Simulation summary

Within HSE06, O vacancy in the vicinity of the a-InGaZnO4/a-Al2O3 interface (0.4 Å from interface 2 on the amorphous Al2O3 side) (remark: one site in one model; one charge is only metastable; includes a wider rearrangement of the stack; an unsure charge correction; a lower structure may be missing; this method missed its lab check) is found to have a defect level (+2/+1) above E_V of a-InGaZnO4 of 4.07 eV and a defect level (+2/0) above E_V of a-InGaZnO4 of 3.28 eV.

Within HSE06, O vacancy in the vicinity of the a-InGaZnO4/a-SiO2 interface (2.2 Å from interface 1 on the amorphous InGaZnO4 side) (remark: one site in one model; a metastable level; the glass itself may hold the carrier; this method missed its lab check) is found to have a defect level (+1/0) above E_V of a-InGaZnO4 of 1.87 eV.

O vacancy in the vicinity of the a-InGaZnO4/a-HfO2 interface (1.4 Å from interface 1 in a-InGaZnO4, coordinated by 1 Ga and 2 Zn) was studied in TASK (remark: one site in one model; a metastable level in HSE06; the glass itself may hold the carrier; includes a wider rearrangement of the stack; the carrier is trapped on other atoms nearby; not converged with the cell's size; the same calculation in HSE06 missed its lab check), where its defect level (+1/0) above E_V of a-InGaZnO4 equals 1.91 eV.